Formula; System; Theory; Remark; Result
gas-phase elimination of atomic chlorine from MoOFCl⁺ yielding MoOF⁺; -; ωB97M-V//ωB97X-D3(BJ); not checked against measurements; E_diss at 0 K 3.28 eV
pair of neutral B and As atoms in vacuum; lowest electronic state found; scalar-relativistic r2SCAN; -; "highest occupied one-electron energy level at an internuclear separation of 0.35 Å -3.47 eV; highest occupied one-electron energy level at an internuclear separation of 0.4 Å -4.70 eV; highest occupied one-electron energy level at an internuclear separation of 0.45 Å -6.93 eV; highest occupied one-electron energy level at an internuclear separation of 0.5 Å -7.87 eV; highest occupied one-electron energy level at an internuclear separation of 0.6 Å -7.99 eV; highest occupied one-electron energy level at an internuclear separation of 0.7 Å -7.74 eV"
the reaction NH3* + O* → NH2* + OH* on Si-terminated TaSi2(10-12); -; harmonic transition-state theory on RPBE//rev-vdW-DF2; the barrier may be too low, as DFT didn't follow the whole path; log10 of the backward rate constant in site⁻¹ s⁻¹ at 300 °C and unit coverages 7.7
wurtzite ZnO with Mg on 33.3% of the cation sites; (0001) film at -1% biaxial strain, one quasi-random Zn32Mg16O48 cell, uniform polarization reversal through the layered hexagonal structure; GGA-PBEsol; not checked against measurements; "barrier height for polarization switching 253.3 meV per formula unit; energy of the polarization-reversed state with respect to the starting state, for a fixed dopant arrangement -0.1 meV per formula unit"
uncovered (110) face of tungsten; "Cl atom (in Cl3Hf; bonded to Hf) of the adsorbed product of the step HfCl4 → HfCl3* + Cl*, coverage 0.88 per nm²"; r2SCAN ΔSCF on r2SCAN+rVV10 geometries; "its lab check passed, but had no case like this; the product may have lower forms; a charge-transfer final state, so the main line may lie higher"; Cl 2p3/2 BE (vs. EF, one-point calibration to experiment) 198.77 eV
amorphous InGaZnO4 of low density (4.75 g/cm³); "O atom (neighbours Zn at 1.91 Å (which has 3 O), In at 2.07 Å (5 O), In at 2.15 Å (3 O); 2.88 Å from the defect) at an O vacancy holding one H (charge 0; as H on metal; the missing O was bonded to 2 In, 1 Ga and 1 Zn; nearest metals Zn at 2.0 Å, Ga at 2.2 Å, In at 2.6 Å, In at 2.9 Å and Ga at 3.2 Å)"; LAK on r2SCAN geometries; "a learned potential made the glass; this form is never the stable one in HSE06"; "s-channel spin population in the atom's projector augmented-wave sphere 0.014 electrons; p contribution to the atom's net spin in its projector augmented-wave (PAW) sphere 0.051 electrons"
Bi-doped 4H-SiC (P6₃mc, 1.56% of Si sites substituted, 7.6×10²⁰ cm⁻³); periodic array of neutral dopants, site beside 4 C (quasi-cubic), at the undoped r2SCAN lattice, site symmetry 3m, no spin-orbit coupling; TASK on r2SCAN geometries; "not checked against measurements; another form is close in energy, and other methods may prefer it"; "computed VBM-referenced mean energy of the in-gap impurity band (IB) 2.86 eV; computed E_min − E_VBM for the impurity band in the gap 2.39 eV; computed top of the impurity band in the band gap, measured from the valence band maximum 3.09 eV; electron filling of the in-gap dopant band 51 %; projection of the in-gap impurity band onto the Bi atom 31 %; contribution of the atoms neighboring Bi to the in-gap impurity band 38 %"
O at an interstitial site in amorphous In-Ga-Zn oxide (In:Ga:Zn = 4:2:3 at. ratio); at a site where it rests at charge 0 as a peroxide ion, with O bonded to Zn at 1.91 Å, In at 2.18 Å, and O bonded to In at 2.22 Å, In at 2.28 Å, In at 2.31 Å; r²SCAN; "a learned potential made the glass; not checked against measurements, and a related check on crystals missed; the RPA puts such levels lower in energy; one site in one model"; transition level (0/-2) below Ec 0.91 eV